Computed values

Crystal; Symmetry; Functional; Result
Hg3SSe2; Cmc2_1, No. 36; DFT (PBEsol); bulk modulus 54 GPa
Ca2SiTe4; I-42m, No. 121; DFT (PBEsol); hole mass (harmonic mean over directions) 1.038 m_e
NaLiSe; P4_2/mmc, No. 131; HSE06 hybrid DFT; volume 22.5 Å³ per atom
Ba2AsTaO6; Fm-3m, No. 225; HSE06 hybrid DFT; energy of formation -2.54 eV per atom